Simulation summary

## (001)-oriented monoclinic HfO2 with an aminated surface of 3.8 NH2 bridges and 3.8 OH bridges per nm², reaction N-H* + Ru(EtCp)2 → N-Ru(EtCp)* + EtCpH (Ru(EtCp)2 = bis(ethylcyclopentadienyl)ruthenium), supercell area of 1.06 nm²
rev-vdW-DF2//r²SCAN+rVV10 results
remark: not checked against measurements; the slab has a lower form
reaction energy (from the separated reactants to the adsorbed products): 1.13 eV
reaction energy (from the separated reactants to the separated products): 1.73 eV
desorption energy of the gaseous product: 0.60 eV